Calculated properties

formula  space group  case  functional  total spin moment per cell [μ_B]  maximum local spin moment [μ_B]
GeCu2O4  C2/c, monoclinic  point defect S(O), 1 in 16  mBJ  0.000  0.775